Calculations on nitrogen on the oxygen site neighboring fluorine on the oxygen site in tetragonal tin monoxide (q = 0, point group C2) with DFT-r2SCAN yield an average distance between the defect N and its 4 neighbouring Sn atoms in a supercell of 72 lattice sites sampled at a single k-point of 2.183 angstrom, an average distance between the defect F and its 2 neighbouring Sn atoms in a supercell of 72 lattice sites sampled at a single k-point of 2.300 angstrom and a total spin moment m_spin of 0 μB.